DFT results

Task: estimate the HSE06 result for SrCaSn4O10 (P1).
Answer: atomic volume 13.5 Å³ per atom